compound & symmetry & case & functional & remark & net magnetic moment of the simulation cell (spin only) [μ_B] & largest single-site spin moment (m$_{max}$) [μ_B] \\
\hline
Mo$_4$S$_2$AsTe$_5$ & Cm & middle dopant pair & LDA & doubtful & 0.001 & 0.000 \\
Ga$_3$InN$_4$ & P6$_3$mc & neutral Ga-site vacancy (V$_{\mathrm{Ga}}$), 32-atom supercell & PBE & - & 3 & 0.483 \\